{"compound": "RuF5 + SiH2Cl2 → Ru(SiHCl2)F4 + HF (silylation, gas phase)", "method": "ωB97M-V//ωB97X-D3(BJ)", "remark": "not checked against measurements; a species has a lower, rearranged form", "H(products) − H(reactants) at 298 K [kJ mol⁻¹]": -177.6, "reaction Gibbs energy ΔrG at 100 °C and 1 bar [kJ mol⁻¹]": -173.9, "reaction Gibbs energy ΔrG at 200 °C and 1 bar [kJ mol⁻¹]": -171.9, "reaction Gibbs energy ΔrG at 300 °C and 1 bar [kJ mol⁻¹]": -170.0, "reaction Gibbs energy ΔrG at 400 °C and 1 bar [kJ mol⁻¹]": -167.9}
{"compound": "amorphous InGaZnO4 (cooled at 270 K/ps)", "system": "O atom (of a hydroxyl; neighbours In at 2.15 Å (which has 5 O), Zn at 2.30 Å (5 O), In at 2.42 Å (5 O); H at 0.974 Å; 0.97 Å from the defect) at interstitial H (charge +1; as a hydroxyl; nearest metals Zn at 2.6 Å, In at 2.6 Å, In at 2.7 Å, Zn at 2.9 Å and Ga at 3.2 Å)", "method": "HSE06 ΔSCF on r²SCAN geometries", "remark": "a learned potential made the glass; includes a lasting rearrangement of the glass; without the cell's charged background, about 0.2 eV higher per unit of positive charge", "O 1s BE shift vs. mean O BE of the defect-free film [eV]": 1.19}
{"compound": "Ni(acac)(ads) → Ni(ads) + acac(ads) on NiSi(111) with mixed Ni/Si termination", "system": "acac: acetylacetonate", "method": "rev-vdW-DF2", "remark": "this method missed its lab check; no saddle was found on the path", "maximum energy along the proposed reaction path, relative to the adsorbed reactant [eV]": 0.15}
{"compound": "the reaction Hf(CH3)(NH3)Cp2* → Hf(CH3)Cp2* + NH3* on Hf/N-terminated HfN(100)", "method": "RPBE//rev-vdW-DF2", "remark": "this method puts whole depositions too far uphill", "reaction energy for separately adsorbed reactants and products [eV]": -0.49}